Simulation summary

Task: estimate the HSE06 result for lithium orthoborate in P2_1/c.
Answer: electronic permittivity 2.48